Simulation summary

[r²SCAN] B₃AsO₆ [C2/c]: mean Bader atomic volume of boron = 1.4 Å3, mean Bader atomic volume of arsenic = 14.1 Å3, mean Bader atomic volume of oxygen = 14.0 Å3
[r²SCAN] YZnIn [Imm2]: mean Bader atomic volume of yttrium = 17.5 Å3, mean Bader atomic volume of zinc = 21.5 Å3, mean Bader atomic volume of indium = 29.1 Å3
[r²SCAN] BaRhAl6 [P4/mmm]: mean Bader atomic volume of barium = 25.8 Å3, mean Bader atomic volume of rhodium = 35.4 Å3, mean Bader atomic volume of aluminum = 17.1 Å3
[r2SCAN+U] Ba₂CoO₄ [Pnma]: mean Bader atomic volume of barium = 23.6 Å3, mean Bader atomic volume of cobalt = 8.7 Å3, mean Bader atomic volume of oxygen = 15.4 Å3
[r²SCAN] TaON [I41md]: mean Bader atomic volume of tantalum = 9.8 Å3, mean Bader atomic volume of oxygen = 14.0 Å3, mean Bader atomic volume of nitrogen = 15.4 Å3
[r²SCAN] La₂Rh₂Sb [Immm]: mean Bader atomic volume of lanthanum = 21.7 Å3, mean Bader atomic volume of rhodium = 22.7 Å3, mean Bader atomic volume of antimony = 27.6 Å3
[r2SCAN+U] KPbFeOF6 [C2/m]: mean Bader atomic volume of potassium = 17.6 Å3, mean Bader atomic volume of lead = 23.1 Å3, mean Bader atomic volume of iron = 7.4 Å3, mean Bader atomic volume of oxygen = 13.8 Å3, mean Bader atomic volume of fluorine = 15.1 Å3
[r²SCAN] MgNiRuP₂ [I-4m2]: mean Bader atomic volume of magnesium = 6.0 Å3, mean Bader atomic volume of nickel = 12.2 Å3, mean Bader atomic volume of ruthenium = 17.6 Å3, mean Bader atomic volume of phosphorus = 16.9 Å3
[r²SCAN] NaBaAlF₆ [Pna2₁]: mean Bader atomic volume of sodium = 8.3 Å3, mean Bader atomic volume of barium = 23.7 Å3, mean Bader atomic volume of aluminum = 3.0 Å3, mean Bader atomic volume of fluorine = 14.8 Å3
[r²SCAN] MgZr4Zn5 [P4/mmm]: mean Bader atomic volume of magnesium = 6.4 Å3, mean Bader atomic volume of zirconium = 16.9 Å3, mean Bader atomic volume of zinc = 21.6 Å3
[r2SCAN+U] Ba₂CoTaO₆ [Immm]: mean Bader atomic volume of barium = 20.7 Å3, mean Bader atomic volume of cobalt = 7.8 Å3, mean Bader atomic volume of tantalum = 8.9 Å3, mean Bader atomic volume of oxygen = 12.4 Å3
[r²SCAN] Ho₈Rh₅C₁₂ [C2/m]: mean Bader atomic volume of holmium = 14.5 Å3, mean Bader atomic volume of rhodium = 19.9 Å3, mean Bader atomic volume of carbon = 11.8 Å3